DFT results

amorphous InGaZnO<sub>4</sub> cooled from the melt at 270 K/ps, O atom (bonded to 2 Ga and 2 Zn; 3.07 Å from the defect) at an O vacancy holding two H (charge 0; as two H on metals; the missing O was bonded to 3 Zn; nearest metals Zn at 1.6 Å, Zn at 2.1 Å, Zn at 2.3 Å, Zn at 3.1 Å and In at 3.7 Å) by DFT (r2SCAN) (remark: such values missed their lab check; a learned potential made the glass) => ¹⁷O quadrupolar coupling constant C_Q 3.59 MHz, quadrupole asymmetry parameter η 0.64